Computed values

rev-vdW-DF2 run on the reaction SiBr3* → SiBr2* + Br* on Mo(111) finished: length of the breaking Si-Br bond in the transition state = 3.01 Å, imaginary frequency of the transition state (magnitude, rigid slab) = 46 cm^-1, net atomic Bader charges summed over the adsorbate in the transition state = -0.87 e, ZPVE correction to the forward barrier height = -0.01 eV
transition-state theory on r²SCAN+rVV10 run on Si(001)-(2×1) with no spectator adsorbates around the reaction site, reaction BH2* → BH* + H* (decomposition of an adsorbed fragment; the group's H moves to a surface Si atom that is three or more bonds from its site, and its B atom bonds to a surface Si atom that is two bonds from its site) at the two atoms of one dimer (Si-BH2 and Si-H), periodic surface cell, 2.36 nm² (remark: this method missed its lab check on barriers; a bare dimer is flat rather than buckled in some state; a spin crossing wasn't calculated; a structure isn't fully relaxed; its electronic state is in doubt; the surface rearranged as it relaxed) finished: log10 of the rate coefficient for crossing the barrier, in s⁻¹, at 400 °C = 1.0, log10 of the rate coefficient for crossing the barrier, in s⁻¹, at 600 °C = 3.9, log10 of the rate coefficient for crossing the barrier, in s⁻¹, at 800 °C = 5.7, log10 of the rate coefficient for crossing the barrier, in s⁻¹, at 1000 °C = 7.0